DFT results

DFT (PBEsol) predicts that WMoO6 [P4cc, tetragonal] ((100) plane strained biaxially by -1.5%, remaining dimensions unchanged) (remark: doubtful) has a d_min(W–first shell) of 1.755 Å.